Simulation summary

Formula  Space group  Case  Method  Result
Zr2Fe  Cmcm  -  optB88-vdW  density of electronic states g(E) within roughly 0.2 eV on either side of the Fermi level 0.871 states/eV per atom; spin polarization ratio near the Fermi energy 6.34 %; highest spin moment of any atom 0.187 μ_B
Ag2In2Se3S  No. 6  +1% [010] uniaxial strain  r2SCAN meta-GGA  density of electronic states g(E) within roughly 0.2 eV on either side of the Fermi level 0.039 states/eV per atom; total energy per atom referenced to zero strain 0.308 meV atom⁻¹; tension-positive uniaxial stress 0.372 GPa